Computed values

Mg3CdTe4 [P-43m], Er on Mg's site, an ordered alloy | r2SCAN+rVV10 | r_min(Er–Te), charge state q = -1 2.94 Å | Δr(Er) from the lattice site, q = -1 0.36 Å